DFT results

Al$_2$O$_3$ (amorphous) on In$_2$O$_3$(001) (bixbyite), O atom (bonded to 4 Al at 1.78 to 2.11 Å; 5.4 Å into the amorphous Al2O3 from the interface) in a stack by DFT-HSE06 (remark: one small model of the interface) => intrinsic-atomic-orbital (IAO) charge of O (ground state) -0.86 e
gas-phase ion-pair formation e⁻ + InMe3(NHMe2) → InMe3⁻ + HNMe2⁺ + e⁻ by PBE0-D3(BJ)//ωB97X-D3(BJ) (remark: not checked against measurements) => thermochemical threshold energy at 0 K 8.56 eV
reaction Ru(EtCp)* + O* → Ru(cyclo[C(CH2CH2)CHCHCHCH])* + OH* on Ru(10-11) by rev-vdW-DF2 (remark: this method missed its lab check) => activation barrier from the separately adsorbed reactants 1.53 eV
gas-phase dissociative ionization e⁻ + CoCp(CO) → CoCp⁺ + CO + 2 e⁻ by CCSD(T)//ωB97X-D3(BJ) (remark: not checked against measurements; some of this molecule's thresholds have a large triples correction) => thermochemical threshold energy at 0 K 8.90 eV
amorphous InGaZnO4 (cooled at 3 K/ps), O atom (of a hydroxyl; neighbours Zn at 1.97 Å (which has 4 O), Zn at 2.05 Å (4 O), In at 2.23 Å (6 O); H at 0.988 Å; 0.99 Å from the defect) at interstitial H (charge +1; as a hydroxyl; nearest metals In at 2.3 Å, Zn at 2.4 Å, Zn at 2.4 Å, Ga at 2.7 Å and In at 2.8 Å), 1 eV broadening, energy scale calibrated to ZnO's measured peak by LAK with a full core hole on r2SCAN geometries (remark: not checked against measurements; a learned potential made the glass; includes a lasting rearrangement of the glass) => peak cross-section of the O K-edge absorption (1st of 2 peaks) 1.17 Mb, peak cross-section of the O K-edge absorption (2nd of 2 peaks) 1.10 Mb
gaseous InF3(thf), name: trifluoro(tetrahydrofuran)indium by ωB97X-D3(BJ) => shortest In-F distance (center to ligand) 1.940 Å, longest In-F distance (center to ligand) 1.952 Å, In-O distance 2.188 Å, smallest F-In-F angle 117 degrees, largest F-In-F angle 118 degrees, smallest F-In-O angle 95 degrees
gaseous Mo(EtCp)(NO), name: (ethylcyclopentadienyl)(nitrosyl)molybdenum by ωB97M-V//ωB97X-D3(BJ) (remark: not checked against measurements; a ground state's spin is unsure; spin-contaminated) => vertical ionization energy 6.45 eV, adiabatic ionization energy 6.19 eV
hydrogenated amorphous silicon carbonitride (SiCN:H) with 39% H (modelled as Si36N22C28H54), reaction Si-H + H2O → Si-OH + H2 of one molecule with one Si-H bond, at one 1.49 Å bond picked as typical, with the attacked Si bonded to 1 H, 1 N and 2 C, and the leaving H to 1 Si by rev-vdW-DF2 on r2SCAN+rVV10 geometries (remark: not checked against measurements; the glass is a bond-switching model) => energy of the molecule beside the bond before it reacts (relative to the free gas and the empty glass) -0.59 eV
Ti$_3$AlC(001)/amorphous HfO$_2$/Ti$_3$AlC(001), Al atom (bonded to 7 Ti at 2.68 to 2.92 Å and 1 Hf at 2.75 Å; 3.8 Å from the defect's centre; 0.3 Å into the electrode from the electrode's outer plane) at Si on Hf's site (3.2 Å into the amorphous HfO2 from the electrode's outer plane) in a stack by r2SCAN ΔSCF (remark: atoms' shifts narrowly missed their lab check; one small model of the interface; the stack's own moments are left out; the frozen core made Al's shifts 12% off in test molecules) => core-level Al 2p binding-energy shift (relative to the same atom without the defect) -0.13 eV
SiMe3(NHSiMe3) adsorbed on Si(111), with one H on each top Si atom, non-dissociative adsorption, θ = 0.87 nm⁻² by rev-vdW-DF2//r2SCAN+rVV10 (remark: not checked against measurements) => adsorption energy (negative if bound) -0.43 eV
ionization of [NbOF(OH)$_2$(H$_2$O)$_2$] in water to its conjugate base [NbOF(OH)$_3$(H$_2$O)]⁻ and H⁺ by ωB97M-V/SMD//B3LYP-D4 with 12 explicit outer waters (remark: this method missed its lab check; the method's mean absolute error on like measurements is 1.6 log units) => pKa at 25 °C 7.4, standard Gibbs energy of reaction at 25 °C 42.4 kJ/mol
In-Ga-Zn oxide (amorphous, 2:3:1 metal atomic ratio), O atom (bonded to 1 In and 2 Ga; 3.55 Å from the defect) at interstitial H (charge -1; as H on metal; nearest metals In at 1.8 Å, Ga at 1.8 Å, Zn at 2.8 Å, Ga at 3.0 Å and In at 3.1 Å) by HSE06 on r2SCAN geometries (remark: such values missed their lab check; a learned potential made the glass; usually not the lowest form at this charge) => quadrupole coupling C_Q of ¹⁷O 5.27 MHz